the reaction AlHI* → AlH* + I* on Al/Sc-terminated Al3Sc(111)
functional: optB88-vdW//rev-vdW-DF2
remark: the same calculation in rev-vdW-DF2 missed its lab check
activation barrier from the adsorbed reactant: 0.11 eV

wurtzite GaN (space group P63mc), Mn on Ga's site, charge 0, spin 2, about C3v symmetry, nucleus: Ga with 4 N at 1.95 to 1.96 Å, 3.17 Å from the atom with the most spin, mean of 3 alike
functional: HSE06 hybrid DFT
quadrupole coupling eQVzz/h of ⁶⁹Ga: 3.47 MHz
field-gradient asymmetry η: 0.18
net spin on the atom (in its Voronoi cell): 0.003 electrons
net s spin on the atom (in its PAW sphere): 0.001 electrons

shorted capacitor of wurtzite Al0.67Sc0.33N (0001) on Ti-ended TiN(111) and under Al(111), 8 cation planes thick, ordered alloy with zigzag chains of the rarer cation, rock-salt TiN and fcc Al strained to fit the film, abrupt single-domain model, polarized away from the top interface, at the interface that the polarization points toward
functional: r2SCAN+rVV10
remark: not checked against measurements; the bottom electrode is strained by up to 5.6%; an electrode reconstructed
distance from the film's outermost cations to the electrode's first plane: 2.61 Å
buckling of the electrode's first plane: 0.21 Å
Bader charge of the nearer half of the electrode: -0.08 e/nm²
mean Bader charge of the film's outermost N: -2.23 e
greatest height of the film's N beyond its outermost cations: -0.51 Å

the gas-phase dissociative electron attachment e⁻ + MoH2 → MoH⁻ + H
functional: PBE0-D3(BJ)//ωB97X-D3(BJ)
remark: not checked against measurements; a ground state's spin is unsure
thermochemical threshold energy at 0 K: 1.95 eV

clean Ru(0001), ordered monolayer of the thiol C11H22S (R-SH → RS* + ½ H2, R = undec-10-enyl)
functional: optB88-vdW on rev-vdW-DF2 geometries
remark: not checked against measurements; a small difference, which magnifies errors
reaction energy per added molecule (on going from 3.97 to 4.54 per nm², negative if favourable): -3.4 eV
reaction energy per added molecule (on going from 4.54 to 5.29 per nm², negative if favourable): -2.6 eV

hexagonal WC (space group P-6m2), (0001)-oriented surface, WC-type structure, 17.0 Å slab, with a stepped cut in a cell of 5.82 × 5.82 Å at 60°, on one of the slab's two faces, for the outermost C atom
functional: r2SCAN meta-GGA
Bader charge: -0.79 e
shortest C-C distance: 1.377 Å

a-InGaZnO (In:Ga:Zn = 1:4:1), O atom (bonded to 2 In and 2 Ga; 2.46 Å from the defect) at an O vacancy holding two H (charge +2; as one H on metal and a hydroxyl; the missing O was bonded to 1 In and 2 Ga; nearest metals Ga at 1.6 Å, Ga at 2.0 Å, In at 2.6 Å, Ga at 3.2 Å and Ga at 3.3 Å)
functional: HSE06 on r2SCAN geometries
remark: such values missed their lab check; a learned potential made the glass; the sign means little, as η is near 1
quadrupole coupling C_Q of ¹⁷O: -1.80 MHz

InGaZnO4 (space group P2/m), Tc on Ga's site, with its cations ordered, net spin 2 μB at charge +2 and 3 μB at charge +1
functional: r2SCAN meta-GGA
remark: from an extrapolated curve; such values missed their lab check
relaxation energy (charge +1, from the geometry of charge +2): 1.13 eV
Huang Rhys factor (charge +1, from the geometry of charge +2): 33

a-HfO2 (6.7 OH/nm²), reaction O-H* + Hf(OtBu)4 → O-Hf(OtBu)3* + tBuOH (Hf(OtBu)4 = tetrakis(tert-butoxo)hafnium) at a full inhibitor layer of trimethoxy(propyl)silane (bound by Si(nPr)(OMe)3 + H* → SiC5H13O2* + CH4O; 2.5 per nm²), less one molecule per cell,, 1.19 nm² cell
functional: r2SCAN+rVV10
remark: not checked against measurements; from a constrained structure, not a true saddle; one patch of a glass that a learned potential made; the top may be a constrained point on the way into the layer
transition-state energy (relative to the separated reactants): -0.01 eV
shift of the transition-state energy by the inhibitor (inhibited less uninhibited surface, each at its best site): 2.07 eV

oxygen vacancy in amorphous Ga–Zn–O (Ga:Zn = 1:2), mean over sites, Fermi level at the conduction band minimum, against ½O2
functional: HSE06 (relaxed in HSE06)
remark: a learned potential made the glass; not checked against measurements
formation energy (charge +2): 4.23 eV
formation energy (charge 0): 3.66 eV

aqueous etch step in which water breaks the Ge-O bond of Ge(OH)3-OSi(OH)3 (cluster model for SiGe oxide), 3 further explicit waters, in pure water, an alternative to the lowest path found, associative path
functional: ωB97M-V/C-PCM//B3LYP-D4
remark: this method missed its lab check
Gibbs energy barrier at 25 °C (largest rise from the reactants or any minimum reached first): 56.6 kJ/mol

bare monoclinic ZrO2(-111), reaction Zr* + 4 HCOOH(g) → Zr vacancy holding 4 H + Zr(HCOO)4(g) at a top Zr atom (originally bonded to 6 O), 1.33 nm² cell
functional: r2SCAN+rVV10
remark: this method missed its lab check on which materials etch
overall reaction energy per atom removed: -1.74 eV

cubic diamond (C), substitutional Ni (NiC), net spin 1 μB at charge +1 and 2 μB at charge 0
functional: HISS
remark: the spin is unsure; such values missed their lab check
vertical emission energy if radiative (electron capture at charge +1): 4.23 eV
vertical photoionization energy (electron release from charge 0): 4.69 eV
vertical emission energy if radiative (hole capture at charge 0): 1.33 eV
vertical photoionization energy (hole release from charge +1): 1.79 eV

bare, unpassivated (001) surface of the C54 polymorph of TiSi2, C atom (bonded to 2 H, C and Al; one of 2 alike) of intact adsorbed AlEt3, coverage 0.64 per nm²
functional: r2SCAN ΔSCF on r2SCAN+rVV10 geometries
remark: its lab check passed, but had no case like this; the thin slab distorts; the surface is metastable, as it has a lower form
core-level C 1s binding energy (from the Fermi level, calibrated to one measured line): 283.70 eV

clean W(110), reaction [C2H5O]* + Mo(CO)6 → [C2H5O]Mo(CO)5* + CO at a full inhibitor layer of ethanol (bound by EtOH → C2H5O* + ½ H2; 6.7 per nm²), less one molecule per cell,, 1.48 nm² cell
functional: r2SCAN+rVV10
remark: not checked against measurements; from a constrained structure, not a true saddle; the reference layer relaxed to a lower form
transition-state energy (relative to the separated reactants): 3.31 eV
activation barrier (from the adsorbed state): 3.71 eV

unsupported monoclinic θ-Al2O3(100) film (C2/m, 6 cation layers), indexed on a 11.8 × 2.9 × 5.6 Å cell, 2×1 cell, with 5 H2O taken up on each face per 33 Å² cell
functional: LDA on r2SCAN+rVV10 geometries
remark: not checked against measurements
energy relative to the bulk α (corundum, R-3c) phase and free H2O at 0 K: -175.7 meV per cation
energy of the crystal that it was cut from relative to the bulk α (corundum, R-3c) phase: 127.8 meV per cation